Simulation summary

When ordered Sr0.5Ca0.5O (P4/nmm) (superlattice with 2/2 periodicity) is calculated with HSE, the calculated energy gap is 4.93 eV.
We ran HSEsol on La2PtAl3 (R-3m) (P = 1 GPa) and found that its calculated energy gap is 0.00 eV.